A complex of carbon-site boron and silicon-site boron in 3C-CSi (F4̄3m) (3C polytype, charge +1, spin 1/2, about Cs symmetry, nucleus: C with 4 Si at 1.88 to 1.91 Å, 2.96 Å from the atom with the most spin, mean of 2 alike) was studied in HSE06 hybrid DFT (remark: probably depends on the cell's size), where its isotropic ¹³C hyperfine coupling constant equals 5.80 MHz, its b(¹³C) (where A∥ = a + 2b) equals 4.31 MHz, its site spin magnetisation (Voronoi-cell integration) equals 0.037 electrons, its local s-channel spin population (PAW-sphere projection) equals 0.002 electrons and its atomic p spin population ρ_p (PAW sphere) equals 0.023 electrons.

An yttrium substitutional in cubic diamond (C) (charge +2, spin 3/2, about C3v symmetry, nucleus: C with 4 C at 1.52 to 1.55 Å, 2.17 Å from the atom with the most spin, mean of 6 alike) was studied in PBEsol on HSE06 geometries (remark: the ground state is unsure), where its isotropic ¹³C hyperfine coupling constant equals 8.61 MHz, its b(¹³C) (where A∥ = a + 2b) equals 1.69 MHz and its site spin magnetisation (Voronoi-cell integration) equals 0.040 electrons.